DFT results

formula	system	theory	remark	result
bare ruthenium(0001)	reaction Hf(NMe2)4 → Hf(NMe2)3* + NMe2* (Hf(NMe2)4 = tetrakis(dimethylamido)hafnium) at a full inhibitor layer of (dimethylamino)dimethyl(octyl)silane (bound by SiMe2(nOct)(NMe2) → SiC12H28N* + ½ H2; 1.9 per nm²), less one molecule per cell,, 1.57 nm² supercell, gas pressure 10 Pa	transition-state theory on r²SCAN+rVV10	not checked against measurements; the reference layer relaxed to a lower form; with estimated vibrations	log10 of the prefactor of the reaction from the adsorbed state in s⁻¹ at 250 °C 8.6; log10 of the forward rate constant from the adsorbed state (s⁻¹) at 250 °C -5.1
bare tungsten(110)	reaction Hf(NEtMe)4 → Hf(NEtMe)3* + NEtMe* (Hf(NEtMe)4 = tetrakis(ethylmethylamido)hafnium) at a full inhibitor layer of butanethiol (bound by BuSH → C4H9S* + ½ H2; 6.1 per nm²), 1.48 nm² supercell, gas pressure 10 Pa	transition-state theory on r²SCAN+rVV10	not checked against measurements; a surface atom is drawn up, over an unknown barrier; from a constrained structure, not a true saddle; with estimated vibrations	log10 of the prefactor of the reaction from the adsorbed state in s⁻¹ at 250 °C 9.6; log10 of the forward rate constant from the adsorbed state (s⁻¹) at 250 °C -88.7
bare copper(111)	reaction Ru(tmm)(CO)3 → Ru(tmm)(CO)2* + CO* (Ru(tmm)(CO)3 = tricarbonyl(trimethylenemethane)ruthenium) at a full inhibitor layer of ethanol (bound by EtOH → C2H5O* + ½ H2; 4.7 per nm²), 1.48 nm² supercell, gas pressure 10 Pa	transition-state theory on r²SCAN+rVV10	not checked against measurements; the inhibitors move aside, over an unknown barrier; the top may be a constrained point on the way into the layer; with estimated vibrations	log10 of the prefactor of the reaction from the adsorbed state in s⁻¹ at 250 °C 12.6; log10 of the forward rate constant from the adsorbed state (s⁻¹) at 250 °C 2.9; base-10 logarithm of the reverse rate coefficient in s⁻¹ at 250 °C 7.4; log₁₀ of the forward reaction rate per surface site (s⁻¹) at 250 °C, back reaction ignored -7.8
amorphous HfO2 with 6.7 OH per 100 Å² of surface	reaction [C6H6N]* + ZrCl4 → Cl* + [C6H6N]ZrCl3 at a full inhibitor layer of aniline (bound by aniline + OH* → C6H6N* + H2O; 4.2 per nm²), 1.19 nm² supercell, gas pressure 10 Pa	transition-state theory on r²SCAN+rVV10	not checked against measurements; one patch of a glass that a learned potential made; with estimated vibrations	log10 of the prefactor of the reaction from the adsorbed state in s⁻¹ at 250 °C 14.0; log10 of the forward rate constant from the adsorbed state (s⁻¹) at 250 °C 0.5